DFT results

According to r²SCAN+rVV10, a T-phase (P42/nmc) Hf0.5Zr0.5O2 (101) film with 6 layers of metal ions and vacuum on both sides (indexed on a 3.6 × 3.6 × 5.2 Å cell, Hf and Zr in alternate planes, with 2 H2O taken up on each face, doped with 2 N for O and 1 O vacancy per 45 Å² cell, dopants in the middle layers) (remark: not checked against measurements) has a mean number of cations bound to N of 4, a mean bond length of N of 2.150 Å, a mean Bader charge of N of -1.71 e, a shortest distance from N to N of 2.76 Å, a shortest distance from N to O vacancy of 2.35 Å and a mean change in the bond vectors far from the dopants of 0.08 Å.